Simulation summary

compound & symmetry & theory & result \\
\hline
Y2TiPt3Ge4 & P-4m2 & DFT-r2SCAN & C11 174 GPa; C12 107 GPa; C13 121 GPa; C33 194 GPa; C44 33.3 GPa; C66 47.1 GPa \\
Sc5Sn & #65 & DFT-r2SCAN & C44 50.6 GPa; C55 60.9 GPa; C66 52.2 GPa \\
Ti2Ni & Fd-3m & DFT-r2SCAN & C11 227 GPa; C12 113 GPa; C44 46.6 GPa \\
W3MoTe6Se2 & P-6m2 & r2SCAN+rVV10 & C11 151 GPa; C12 29.5 GPa; C13 11.4 GPa; C33 45.7 GPa; C44 17.9 GPa \\